Computed values

an O vacancy near the interface of amorphous Al2O3 on bixbyite In2O3(001), 0.0 Å into the amorphous Al2O3 from interface 2 by r²SCAN (remark: one site in one model; shallow levels aren't counted; includes a wider rearrangement of the stack; a lower structure may be missing) => energetically favored defect charge across the full bandgap of bixbyite In2O3 2 e